Simulation summary

Na2ScSbSe4 (P2/m, no. 10) by r2SCAN+rVV10 => theoretical E_g 1.50 eV
BiNiF5 (C2/c, no. 15) by r2SCAN+U => splitting between the top valence band and the next same-spin band 0.33 eV